ZnO(0001) (wurtzite, hydroxylated, 5.6 bridging OH/nm²), surface O atom (bonded to H and 2 Zn; donating an H bond to O; 0.1 Å above the adsorbate-free surface's top heavy atom) beside the adsorbed product of the step O-H* + Hf(NMe2)4 → O-Hf(NMe2)3* + HNMe2, surface coverage 0.92 nm⁻²
functional: r2SCAN ΔSCF on r2SCAN+rVV10 geometries
remark: its lab check passed, but had no case like this; the slab has an unscreened polarization field; the product may have lower forms
final-state component of the O 1s CLS (referenced to the substrate line): 0.80 eV